Sr6Lu2Al4O15 (C2); r²SCAN; first-neighbor distance r(Al–O) 1.73 angstrom; first-neighbor distance r(Lu–O) 2.17 angstrom; first-neighbor distance r(Sr–O) 2.36 angstrom
SrAgBi (P63/mmc, #194); r2SCAN+rVV10; first-neighbor distance r(Ag–Bi) 2.82 angstrom; first-neighbor distance r(Sr–Ag) 3.54 angstrom
LaY2Al (P4/mmm, #123); r²SCAN; first-neighbor distance r(Y–Al) 3.16 angstrom; shortest La–La bond length 3.65 angstrom
Co7Ru (Fm-3m, #225); r²SCAN; shortest Co–Co bond length 2.53 angstrom; first-neighbor distance r(Co–Ru) 2.53 angstrom
CaZnAl3 (I4mm, #107); r²SCAN; first-neighbor distance r(Zn–Al) 2.49 angstrom; first-neighbor distance r(Ca–Zn) 3.19 angstrom
Ti2Co2Ir2ZnGa (P-4m2, #115); r²SCAN; first-neighbor distance r(Ir–Ga) 2.58 angstrom; first-neighbor distance r(Ti–Ir) 2.58 angstrom; first-neighbor distance r(Co–Zn) 2.59 angstrom; first-neighbor distance r(Ti–Co) 2.59 angstrom
K3Cd2Cl7 (I4/mmm, #139); r2SCAN+rVV10; first-neighbor distance r(Cd–Cl) 2.54 angstrom; first-neighbor distance r(K–Cl) 3.04 angstrom
Zr2SeS2 (C2/m, #12); r²SCAN; first-neighbor distance r(Zr–S) 2.52 angstrom; first-neighbor distance r(Zr–Se) 2.66 angstrom